Computed values

r²SCAN gives W5V3 (space group Im-3m) (+2.4% uniaxial strain parallel to [111]) a theoretical bandgap energy of 0.0 eV.